DFT results

| compound | symmetry | functional | result |
|---|---|---|---|
| SrRhPdGa2 | P4/nmm | r2SCAN | energy width ΔE of the hyperbolic window 0.00 eV; average interband dielectric loss factor ε″ over the 800–2500 nm band 40 |
| Ca2RhSn8 | P4/mmm | r2SCAN | enthalpy of formation -0.34 eV atom⁻¹ |
| TlHg2AlCl4 | P1 | HSE06 | calculated VBM–CBM gap 2.07 eV |
| Sr2RhN2 | I4/mmm | r2SCAN | Fermi-level DOS projected onto Sr 4d orbitals (per eV per Sr atom) 0.21; Fermi-level DOS projected onto Rh 4d orbitals (per eV per Rh atom) 1.22; Fermi-level DOS projected onto N 2p orbitals (per eV per N atom) 0.66 |
| YZnGe2 | I4/mmm | r2SCAN | real part ε1 of the complex permittivity for 633 nm light -0.62; imaginary part of the dielectric constant at a wavelength of 633 nm 14 |
| Lu2MoO6 | I-42m | r2SCAN | energy separation between the two highest valence bands 0.00 eV |
| SrCaCu2O4 | I4/mmm | r²SCAN+U | nearest-neighbour Cu–O distance 1.94 angstrom; nearest-neighbour Ca–O distance 2.55 angstrom; nearest-neighbour Sr–O distance 2.55 angstrom |
| LaAgSn2Te4 | P2/m | r²SCAN+rVV10 | formation energy relative to the convex hull 103 meV atom⁻¹; cohesive energy per atom 3.70 eV atom⁻¹; mass density 6.49 g cm⁻³; formation energy with SOC -0.644 eV atom⁻¹ |
| BaGaSi | P-6m2 | r2SCAN | real part ε1 of the complex permittivity for 633 nm light 12; imaginary part of the dielectric constant at a wavelength of 633 nm 11 |
| Tl4Mn3Cl10 | I4/mmm | r²SCAN+U+rVV10 | conduction-band density-of-states effective mass 1.7 m_e; Nc at 300 K 5.3e+19 cm^-3; CB1–CB2 separation within the CBM spin channel 0.00 eV; hole effective mass 5.8 m_e; density-of-states mass md* for holes 4.6 m_e; NV (300 K) 2.5e+20 cm^-3 |
| Ag2CrO2 | P-3m1 | r²SCAN+U | d ln M/d ln V 0.28; incompressibility K 138 GPa |
| Mn2I5Br | Pm | r²SCAN+U+rVV10 | enthalpy of formation -0.57 eV atom⁻¹ |